Calculated properties

Sr3Al2ZrO9 [P-3m1] was studied in HSE06, where its calculated energy band gap equals 0.00 eV. Within r²SCAN, Rb2CuAgH4 [Fddd] is found to have an electron occupation of the 1s subshell per hydrogen atom of 1.5 and a band center ε_1s − E_VBM of occupied H states of -3.50 eV.